Computed values

Formula	Method	Result
YMg(110) [Pm-3m]/GaP(110) [F-43m] stack	r²SCAN+rVV10	shortest distance across 2.72 Å; interface dipole -0.776 eV
Fd-3m LaNi2(110) on Ia-3 Y2O3(110)	r²SCAN+rVV10	shortest distance across 1.95 Å; interface dipole 0.529 eV
P63/mmc Zr(0001) on P42/nmc HfO2(101), fit 3	r²SCAN+rVV10	shortest distance across 2.13 Å; interface dipole 0.976 eV
Ti2AlN(0001) [P63/mmc]/B4C(010) [Cm] stack	r²SCAN+rVV10	shortest distance across 1.98 Å
P4/mbm Hf3Ge2(111) on Pmn21 Cu2ZnSiS4(110)	r²SCAN+rVV10	shortest distance across 2.46 Å; interface dipole -0.655 eV
I41/amd Sn(101) on Ia-3 Dy2O3(110)	r²SCAN+rVV10	shortest distance across 2.16 Å; interface dipole 1.93 eV
Cu(111) [Fm-3m]/GeSe(100) [Pnma] stack	r²SCAN+rVV10	shortest distance across 2.44 Å; interface dipole 0.500 eV
TbZn(100) [Pm-3m]/BaTiF6(11-20) [R-3m] stack	r²SCAN+rVV10	shortest distance across 2.29 Å; interface dipole -1.26 eV
Ag(111) [Fm-3m]/CoSb3(110) [Im-3] stack	r²SCAN+rVV10	shortest distance across 2.51 Å
C(0001) [P63/mmc]/In5Cl9(11-20) [R-3c] stack	r²SCAN+rVV10	shortest distance across 3.21 Å; interface dipole -0.267 eV
LaSn3(111) [Pm-3m]/ZnO(0001)A [P63mc] stack	r²SCAN+rVV10	shortest distance across 2.33 Å; interface dipole 0.250 eV
Pd(110) [Fm-3m]/BeS(110) [F-43m] stack	r²SCAN+rVV10	shortest distance across 2.27 Å; interface dipole -0.210 eV
ScPt(110) [Pm-3m]/Ca3Ti2O7(100) [Cmc21] stack	r²SCAN+rVV10	shortest distance across 1.97 Å; interface dipole 2.11 eV
La(0001) [P63/mmc]/SiO2(001) [P41212] stack, lattice match 3	r²SCAN+rVV10	shortest distance across 2.30 Å
Mg(0001) [P63/mmc]/ZnGeP2(101) [I-42d] stack	r²SCAN+rVV10	shortest distance across 2.56 Å; interface dipole -0.550 eV
Ni2Si(101) [Pnma]/CdSnP2(110) [I-42d] stack	r²SCAN+rVV10	shortest distance across 2.21 Å; interface dipole 0.382 eV